DFT results

Crystal; Symmetry; Method; Remark; Result
La3Se2S; P-3m1; r²SCAN+rVV10; -; "Im ε_inter at ħω = 3 eV 1.8; Im ε_inter at ħω = 5 eV 6.2"
CaMg14TiO16; P4/mmm; r²SCAN+U; -; energy offset ΔE to the next same-spin valence band 0.02 eV
MgZrAgZn; F-43m; DFT (r2SCAN); -; "mean Bader charge on magnesium atoms 1.56 e; mean Bader charge on zirconium atoms 1.34 e; mean Bader charge on silver atoms -1.66 e; mean Bader charge on zinc atoms -1.23 e"
Cu7Ag; C2/m; DFT (r2SCAN); -; "3d-projected local density of states at the Fermi level per eV per copper atom 0.095; 4d-projected local density of states at the Fermi level per eV per silver atom 0.050"
BaSnOTe; Pnma; hybrid DFT (HSE06); -; "calculated minimum direct energy gap 1.53 eV; calculated E_gap with SO coupling 1.44 eV; calculated smallest direct gap including spin–orbit coupling (SOC) 1.44 eV"
Mg2Nb2MoO8; C2/c; r²SCAN+U; -; "hole effective mass along the b axis 3.0 mₑ; a-axis hole mass mh,a 4.9 mₑ; hole effective mass along the c axis 17 mₑ"
NbV3C2As2; P3m1; DFT (r2SCAN); metallic, and in good metals electrons carry most of the heat; "ratio of bulk modulus to shear modulus 1.67; longitudinal sound velocity 7.41 km/s; shear-wave speed cs 4.27 km/s; average sound velocity 4.74 km/s; Debye temp. 609 K; κL,min 1.7 W/m-K"
AgPF6; R-3m; r²SCAN with spin–orbit coupling; -; "hole-band spin splitting 0.00 meV; spin-splitting parameter α of the valence band 0.00 eV Å; spin-splitting energy ΔE (CB) 0.00 meV; conduction band spin splitting parameter αc 0.00 eV Å"
Zr2WSi2; P4/mbm; DFT (r2SCAN); -; B0 181 GPa
SrAl2Te4; Cccm; r²SCAN+rVV10; -; B0 28 GPa
Sc12Co5Te; Immm; DFT (r2SCAN); -; "electron occupation of the 3d subshell per scandium atom 1.9; Sc 3d-band center vs. EF (occupied states) -1.52 eV; electron occupation of the 3d subshell per cobalt atom 8.0; Co 3d-band center vs. EF (occupied states) -1.88 eV; electron occupation of the 5s subshell per tellurium atom 1.7; Te 5s-band center vs. EF (occupied states) -12.95 eV"
C22H18N4O2S2; P-1; r²SCAN+rVV10 shifted to the HSE06 gap; -; "direct absorption onset at α = 1 μm⁻¹ 2.84 eV; calculated absorption onset relative to the band gap 0.07 eV; direct absorption onset at α = 10 μm⁻¹ 3.78 eV; linear absorption coefficient (direct transitions, 589 nm) 0.00 per μm; theoretical maximum power conversion efficiency of a 0.5 μm thick solar cell from direct absorption 6.3 %"
Cs4UGe8O20; P2_1/c; hybrid DFT (HSE06); -; size of the largest magnetic moment inside any uranium atomic sphere 1.66 μ_B
Y3Al; P63/mmc; DFT (r2SCAN); -; "Re(ε) at 633 nm -1.4; imaginary part of the dielectric function at 633 nm 16"
Rh3SnB; P4/mbm; DFT (r2SCAN); metallic, and in good metals electrons carry most of the heat; "ratio of bulk modulus to shear modulus 2.95; longitudinal sound velocity 5.49 km/s; shear-wave speed cs 2.65 km/s; average sound velocity 2.98 km/s; Debye temp. 369 K; κL,min 1.0 W/m-K"
Cu2Mn2O7; Fdd2; r²SCAN+U; -; "band gap pressure coefficient -5.5 meV/GPa; calculated change in band gap per unit volumetric strain 0.37 eV; relative change in magnetic moment per unit volumetric strain, (dM/M)/(dV/V) -0.24; bulk modulus 67.3 GPa"